Computed values

| Compound | Space group | Method | Remark | Energy of mixing from BeZn3Te4 and BeZn3S4 in the I-42m structure [meV/atom] |
|---|---|---|---|---|
| monoclinic BeS3TeZn3 | Cm | MN15 | doubtful: it includes the strain energy of another functional's geometry | 42.49 |